Calculated properties

At the r2SCAN level, tetragonal AgCd2GaS4 (I-42m) shows an electronic contribution to the dielectric constant from r2SCAN of 5.80. According to r2SCAN, a (001)-oriented surface of hollandite-type KAlTi3O8 (Cm) has a surface energy σ of 0.94 J m⁻². According to r2SCAN, Lu11Y12TaO26(O2)11 (P1) has a magnetization M of 0.00 μB per atom. At the r2SCAN with the RPA's correction level, neutral V_O in trigonal CdSb2O6 (P-31m) shows a V_O formation energy (RPA-corrected) of 3.86 eV.